First-principles data

At the r2SCAN level, cubic TiN in #225 (under a constant hydrostatic pressure of 8 GPa, in tension along [111], other stresses relaxed, stress and strain counted from the hydrostatic state) (remark: past the first instability in r2SCAN) shows a lateral strain ε_lat parallel to [11̄0] at 20% axial extension of -3.6 %, a lateral strain ε_lat parallel to [11̄0] at 22.5% axial extension of -3.8 %, a lateral strain ε_lat parallel to [11̄0] at 25% axial extension of -4.0 %, a lateral strain ε_lat parallel to [11̄0] at 27.5% axial extension of -4.2 %, a lateral strain ε_lat parallel to [11̄0] at 30% axial extension of -4.3 % and a lateral strain ε_lat parallel to [11̄0] at 32.5% axial extension of -4.4 %.
At the r2SCAN level, cubic MgO in #225 (in tension along [100], other stresses relaxed) shows a lateral strain normal to both the tensile axis and [010] at 1% elongation of -0.2 %, a lateral strain normal to both the tensile axis and [010] at 2.5% elongation of -0.5 %, a lateral strain normal to both the tensile axis and [010] at 5% elongation of -1.0 %, a lateral strain normal to both the tensile axis and [010] at 7.5% elongation of -1.5 % and a lateral strain normal to both the tensile axis and [010] at 10% elongation of -1.9 %.
At the r2SCAN level, Nb in Im-3m (in tension along [100], other stresses relaxed) (remark: past the first instability in r2SCAN) shows a lateral strain ε_lat parallel to [010] at 7.5% axial extension of -2.3 %, a lateral strain ε_lat parallel to [010] at 10% axial extension of -3.0 %, a lateral strain ε_lat parallel to [010] at 12.5% axial extension of -3.6 %, a lateral strain ε_lat parallel to [010] at 15% axial extension of -4.3 %, a lateral strain ε_lat parallel to [010] at 17.5% axial extension of -5.0 % and a lateral strain ε_lat parallel to [010] at 18.8% axial extension of -5.5 %.
According to r2SCAN, hexagonal Ru in #194 (under a constant hydrostatic tension of 2 GPa, in tension along [0001], other stresses relaxed, stress and strain counted from the hydrostatic state) (remark: past the first instability in r2SCAN) has a lateral strain normal to both the tensile axis and [21̄1̄0] at 22.5% elongation of -3.6 %.
According to r2SCAN, cubic W in #229 (in tension along [211], other stresses relaxed) has a lateral strain ε_lat parallel to [011̄] at 15% axial extension of -5.4 %, a lateral strain ε_lat parallel to [011̄] at 16.2% axial extension of -6.2 %, a lateral strain ε_lat parallel to [011̄] at 17.5% axial extension of -6.9 %, a lateral strain ε_lat parallel to [011̄] at 18.8% axial extension of -7.8 % and a lateral strain ε_lat parallel to [011̄] at 20% axial extension of -9.2 %.
According to r2SCAN, cubic Al in #225 (under a constant hydrostatic pressure of 4 GPa, in tension along [111], other stresses relaxed, stress and strain counted from the hydrostatic state) (remark: past the first instability in r2SCAN) has a lateral strain normal to both the tensile axis and [11̄0] at 32.5% elongation of -3.8 %.
According to r2SCAN, hexagonal Si₃N₄ in #176 (β-Si3N4-type structure, in compression along [2-1-10], other stresses relaxed) has a lateral strain ε_lat parallel to [0001] at 0.8% axial shortening of 0.1 %, a lateral strain ε_lat parallel to [0001] at 2% axial shortening of 0.2 %, a lateral strain ε_lat parallel to [0001] at 4% axial shortening of 0.5 %, a lateral strain ε_lat parallel to [0001] at 6% axial shortening of 0.8 %, a lateral strain ε_lat parallel to [0001] at 8% axial shortening of 1.2 % and a lateral strain ε_lat parallel to [0001] at 10% axial shortening of 1.7 %.
According to r2SCAN, cubic Ta in #229 (in compression along [111], other stresses relaxed) (remark: past the first instability in r2SCAN) has a lateral strain ε_lat normal to the plane containing the load axis and [11̄0] at 22% longitudinal compressive strain of 8.2 %, a lateral strain ε_lat normal to the plane containing the load axis and [11̄0] at 24% longitudinal compressive strain of 8.9 %, a lateral strain ε_lat normal to the plane containing the load axis and [11̄0] at 26% longitudinal compressive strain of 9.5 %, a lateral strain ε_lat normal to the plane containing the load axis and [11̄0] at 28% longitudinal compressive strain of 10.2 % and a lateral strain ε_lat normal to the plane containing the load axis and [11̄0] at 30% longitudinal compressive strain of 10.9 %.
According to r2SCAN, an ordered alloy formed by replacing 1 out of every 8 Al atoms with Cd in AlN in #186 (wurtzite structure, neutral Al7CdN8 cell of symmetry P3m1, in tension along [0001], other stresses relaxed) has a lateral strain ε_lat parallel to [21̄1̄0] at 1% axial extension of -0.3 %, a lateral strain ε_lat parallel to [21̄1̄0] at 2.5% axial extension of -0.6 %, a lateral strain ε_lat parallel to [21̄1̄0] at 5% axial extension of -1.1 %, a lateral strain ε_lat parallel to [21̄1̄0] at 7.5% axial extension of -1.4 %, a lateral strain ε_lat parallel to [21̄1̄0] at 10% axial extension of -1.7 % and a lateral strain ε_lat parallel to [21̄1̄0] at 12.5% axial extension of -1.9 %.
According to r2SCAN, cubic PtAl₂ in #225 (fluorite-type structure, in tension along [110], other stresses relaxed) has a lateral strain normal to both the tensile axis and [001] at 1% elongation of -0.2 %, a lateral strain normal to both the tensile axis and [001] at 2.5% elongation of -0.5 %, a lateral strain normal to both the tensile axis and [001] at 5% elongation of -1.1 %, a lateral strain normal to both the tensile axis and [001] at 7.5% elongation of -1.7 %, a lateral strain normal to both the tensile axis and [001] at 10% elongation of -2.2 % and a lateral strain normal to both the tensile axis and [001] at 12.5% elongation of -2.5 %.
According to r2SCAN, cubic Rh in #225 (in compression along [111], other stresses relaxed) (remark: run without spin, though a magnetic state lies lower at the highest stress; past the first instability in r2SCAN) has a lateral strain ε_lat parallel to [11̄0] at 17% axial shortening of 9.7 % and a lateral strain ε_lat parallel to [11̄0] at 18% axial shortening of 11.9 %.
At the r2SCAN level, cubic Ge in #227 (under a constant hydrostatic tension of 2 GPa, in tension along [100], other stresses relaxed, stress and strain counted from the hydrostatic state) shows a lateral strain ε_lat parallel to [010] at 15% axial extension of -2.1 %, a lateral strain ε_lat parallel to [010] at 17.5% axial extension of -2.3 %, a lateral strain ε_lat parallel to [010] at 20% axial extension of -2.5 %, a lateral strain ε_lat parallel to [010] at 22.5% axial extension of -2.8 %, a lateral strain ε_lat parallel to [010] at 25% axial extension of -2.9 % and a lateral strain ε_lat parallel to [010] at 27.5% axial extension of -3.3 %.
At the PBEsol level, hexagonal Co in #194 (in compression along [0001], other stresses relaxed) shows a lateral strain ε_lat parallel to [21̄1̄0] at 0.8% axial shortening of 0.2 %, a lateral strain ε_lat parallel to [21̄1̄0] at 2% axial shortening of 0.5 %, a lateral strain ε_lat parallel to [21̄1̄0] at 4% axial shortening of 1.0 %, a lateral strain ε_lat parallel to [21̄1̄0] at 6% axial shortening of 1.6 %, a lateral strain ε_lat parallel to [21̄1̄0] at 8% axial shortening of 2.4 % and a lateral strain ε_lat parallel to [21̄1̄0] at 10% axial shortening of 3.3 %.
According to r2SCAN, cubic Ir in #225 (under a constant hydrostatic tension of 2 GPa, in tension along [111], other stresses relaxed, stress and strain counted from the hydrostatic state) (remark: past the first instability in r2SCAN) has a lateral strain normal to both the tensile axis and [11̄0] at 22.5% elongation of -3.1 %.
According to r2SCAN, an ordered alloy formed by replacing 1 out of every 16 Si atoms with O in Si in #227 (neutral Si15O cell of symmetry Imm2, in tension along [111], other stresses relaxed) (remark: the cell distorts with no load, and only one orientation of that was followed) has a lateral strain ε_lat parallel to [011̄] at 15% axial extension of -1.8 %, a lateral strain ε_lat parallel to [011̄] at 17.5% axial extension of -1.9 %, a lateral strain ε_lat parallel to [011̄] at 20% axial extension of -2.1 % and a lateral strain ε_lat parallel to [011̄] at 22.5% axial extension of -2.0 %.
According to r2SCAN, hexagonal ZnO in #186 (wurtzite structure, in tension along [10-10], other stresses relaxed) has a lateral strain ε_lat parallel to [1̄21̄0] at 1% axial extension of -0.5 %, a lateral strain ε_lat parallel to [1̄21̄0] at 2.5% axial extension of -1.1 %, a lateral strain ε_lat parallel to [1̄21̄0] at 5% axial extension of -2.1 %, a lateral strain ε_lat parallel to [1̄21̄0] at 7.5% axial extension of -3.0 %, a lateral strain ε_lat parallel to [1̄21̄0] at 10% axial extension of -3.6 % and a lateral strain ε_lat parallel to [1̄21̄0] at 12.5% axial extension of -4.0 %.
At the r2SCAN level, cubic GaAs in #216 (under a constant hydrostatic tension of 2 GPa, in tension along [100], other stresses relaxed, stress and strain counted from the hydrostatic state) shows a lateral strain ε_lat parallel to [010] at 30% axial extension of -4.0 %, a lateral strain ε_lat parallel to [010] at 32.5% axial extension of -4.2 %, a lateral strain ε_lat parallel to [010] at 35% axial extension of -4.6 % and a lateral strain ε_lat parallel to [010] at 37.5% axial extension of -5.5 %.
According to r2SCAN, InP in F-43m (in compression along [100], other stresses relaxed) has a lateral strain ε_lat parallel to [010] at 24% axial shortening of 9.9 %, a lateral strain ε_lat parallel to [010] at 26% axial shortening of 10.8 %, a lateral strain ε_lat parallel to [010] at 28% axial shortening of 11.7 % and a lateral strain ε_lat parallel to [010] at 30% axial shortening of 12.6 %.
According to PBEsol, cubic Fe in #229 (in tension along [100], other stresses relaxed) has a lateral strain ε_lat parallel to [010] at 1% axial extension of -0.4 %, a lateral strain ε_lat parallel to [010] at 2.5% axial extension of -0.9 %, a lateral strain ε_lat parallel to [010] at 5% axial extension of -1.7 %, a lateral strain ε_lat parallel to [010] at 7.5% axial extension of -2.5 %, a lateral strain ε_lat parallel to [010] at 10% axial extension of -3.3 % and a lateral strain ε_lat parallel to [010] at 12.5% axial extension of -4.1 %.
According to r2SCAN, trigonal La₂O₃ in #164 (A-type structure, in tension along [0001], other stresses relaxed) has a lateral strain normal to both the tensile axis and [21̄1̄0] at 15% elongation of -3.0 %, a lateral strain normal to both the tensile axis and [21̄1̄0] at 16.2% elongation of -3.2 % and a lateral strain normal to both the tensile axis and [21̄1̄0] at 17.5% elongation of -3.3 %.
At the r2SCAN level, cubic Al₃Sc in #221 (L12 structure, in tension along [100], other stresses relaxed) (remark: past the first instability in r2SCAN) shows a lateral strain ε_lat parallel to [010] at 15% axial extension of -2.0 %, a lateral strain ε_lat parallel to [010] at 17.5% axial extension of -2.4 %, a lateral strain ε_lat parallel to [010] at 20% axial extension of -2.6 %, a lateral strain ε_lat parallel to [010] at 22.5% axial extension of -2.7 %, a lateral strain ε_lat parallel to [010] at 25% axial extension of -2.9 % and a lateral strain ε_lat parallel to [010] at 27.5% axial extension of -3.2 %.
According to r2SCAN, cubic SiC in #216 (in tension along [110], other stresses relaxed) has a lateral strain ε_lat parallel to [001] at 30% axial extension of -12.1 %, a lateral strain ε_lat parallel to [001] at 32.5% axial extension of -13.4 %, a lateral strain ε_lat parallel to [001] at 35% axial extension of -14.4 % and a lateral strain ε_lat parallel to [001] at 37.5% axial extension of -15.3 %.
According to r2SCAN, orthorhombic NiSi in #62 (MnP-type structure, axes b < a < c, in compression along [001], other stresses relaxed) has a lateral strain ε_lat parallel to [100] at 0.8% axial shortening of -0.1 %, a lateral strain ε_lat parallel to [100] at 2% axial shortening of -0.2 %, a lateral strain ε_lat parallel to [100] at 4% axial shortening of -0.3 %, a lateral strain ε_lat parallel to [100] at 6% axial shortening of -0.2 %, a lateral strain ε_lat parallel to [100] at 8% axial shortening of -0.1 % and a lateral strain ε_lat parallel to [100] at 9% axial shortening of -0.2 %.
According to r2SCAN, hexagonal GaN in #186 (wurtzite structure, under a constant hydrostatic pressure of 4 GPa, in tension along [0001], other stresses relaxed, stress and strain counted from the hydrostatic state) has a lateral strain ε_lat parallel to [21̄1̄0] at 1% axial extension of -0.2 %, a lateral strain ε_lat parallel to [21̄1̄0] at 2.5% axial extension of -0.5 %, a lateral strain ε_lat parallel to [21̄1̄0] at 5% axial extension of -0.9 %, a lateral strain ε_lat parallel to [21̄1̄0] at 7.5% axial extension of -1.2 %, a lateral strain ε_lat parallel to [21̄1̄0] at 10% axial extension of -1.4 % and a lateral strain ε_lat parallel to [21̄1̄0] at 12.5% axial extension of -1.5 %.
According to r2SCAN, cubic CoSi₂ in #225 (fluorite-type structure, in tension along [100], other stresses relaxed) (remark: run without spin, though a magnetic state lies lower at the highest stress; past the first instability in r2SCAN) has a lateral strain ε_lat parallel to [010] at 45% axial extension of -9.2 %, a lateral strain ε_lat parallel to [010] at 47.5% axial extension of -9.4 %, a lateral strain ε_lat parallel to [010] at 50% axial extension of -9.6 %, a lateral strain ε_lat parallel to [010] at 52.5% axial extension of -9.7 %, a lateral strain ε_lat parallel to [010] at 55% axial extension of -9.9 % and a lateral strain ε_lat parallel to [010] at 57.5% axial extension of -10.0 %.
According to r2SCAN, Mo in Im-3m (under a constant hydrostatic tension of 2 GPa, in tension along [100], other stresses relaxed, stress and strain counted from the hydrostatic state) has a lateral strain normal to both the tensile axis and [010] at 1% elongation of -0.2 %, a lateral strain normal to both the tensile axis and [010] at 2.5% elongation of -0.6 %, a lateral strain normal to both the tensile axis and [010] at 5% elongation of -1.1 %, a lateral strain normal to both the tensile axis and [010] at 7.5% elongation of -1.7 %, a lateral strain normal to both the tensile axis and [010] at 10% elongation of -2.4 % and a lateral strain normal to both the tensile axis and [010] at 12.5% elongation of -3.1 %.
According to r2SCAN, hexagonal MoP in #187 (WC-type structure, in tension along [2-1-10], other stresses relaxed) has a lateral strain ε_lat parallel to [0001] at 15% axial extension of -3.6 %, a lateral strain ε_lat parallel to [0001] at 17.5% axial extension of -4.5 %, a lateral strain ε_lat parallel to [0001] at 20% axial extension of -5.3 %, a lateral strain ε_lat parallel to [0001] at 22.5% axial extension of -6.1 % and a lateral strain ε_lat parallel to [0001] at 25% axial extension of -6.2 %.
According to r2SCAN, monoclinic HfO₂ in #14 (baddeleyite structure, axes a < b < c, β = 100°, in compression along [001], other stresses relaxed) has a lateral strain ε_lat normal to the plane containing the load axis and [010] at 12% longitudinal compressive strain of 1.3 %, a lateral strain ε_lat normal to the plane containing the load axis and [010] at 14% longitudinal compressive strain of 1.6 %, a lateral strain ε_lat normal to the plane containing the load axis and [010] at 16% longitudinal compressive strain of 2.2 %, a lateral strain ε_lat normal to the plane containing the load axis and [010] at 16.5% longitudinal compressive strain of 2.4 %, a lateral strain ε_lat normal to the plane containing the load axis and [010] at 17% longitudinal compressive strain of 2.6 % and a lateral strain ε_lat normal to the plane containing the load axis and [010] at 18% longitudinal compressive strain of 2.8 %.
At the r2SCAN level, tetragonal WSi₂ in #139 (C11b structure, in compression along [110], other stresses relaxed) (remark: past the first instability in r2SCAN) shows a lateral strain ε_lat normal to the plane containing the load axis and [001] at 16% longitudinal compressive strain of 2.2 %, a lateral strain ε_lat normal to the plane containing the load axis and [001] at 17.4% longitudinal compressive strain of 2.7 %, a lateral strain ε_lat normal to the plane containing the load axis and [001] at 18% longitudinal compressive strain of 2.8 %, a lateral strain ε_lat normal to the plane containing the load axis and [001] at 19% longitudinal compressive strain of 3.2 % and a lateral strain ε_lat normal to the plane containing the load axis and [001] at 20% longitudinal compressive strain of 3.6 %.
At the r2SCAN level, cubic NiAl in #221 (in compression along [100], other stresses relaxed) (remark: past the first instability in r2SCAN) shows a lateral strain ε_lat normal to the plane containing the load axis and [010] at 12% longitudinal compressive strain of 4.7 %, a lateral strain ε_lat normal to the plane containing the load axis and [010] at 14% longitudinal compressive strain of 5.4 %, a lateral strain ε_lat normal to the plane containing the load axis and [010] at 16% longitudinal compressive strain of 6.0 %, a lateral strain ε_lat normal to the plane containing the load axis and [010] at 18% longitudinal compressive strain of 6.7 %, a lateral strain ε_lat normal to the plane containing the load axis and [010] at 20% longitudinal compressive strain of 7.3 % and a lateral strain ε_lat normal to the plane containing the load axis and [010] at 22% longitudinal compressive strain of 8.0 %.
At the r2SCAN level, cubic CdTe in #216 (in tension along [100], other stresses relaxed) (remark: past the first instability in r2SCAN) shows a lateral strain ε_lat parallel to [010] at 47.5% axial extension of -13.7 %.
At the r2SCAN level, cubic C in #227 (under a constant hydrostatic tension of 2 GPa, in tension along [100], other stresses relaxed, stress and strain counted from the hydrostatic state) shows a lateral strain ε_lat parallel to [010] at 30% axial extension of 1.6 %, a lateral strain ε_lat parallel to [010] at 32.5% axial extension of 2.1 %, a lateral strain ε_lat parallel to [010] at 35% axial extension of 2.6 %, a lateral strain ε_lat parallel to [010] at 37.5% axial extension of 3.1 %, a lateral strain ε_lat parallel to [010] at 40% axial extension of 3.7 % and a lateral strain ε_lat parallel to [010] at 42.5% axial extension of 4.2 %.